When Al4N3P [P-43m, #215] (using the Ga4PN3 cell parameters) is calculated with PET-MAD-S 1.6 (machine-learned potential) (remark: without LO-TO splitting), the highest Γ-point phonon frequency is 572 cm-1.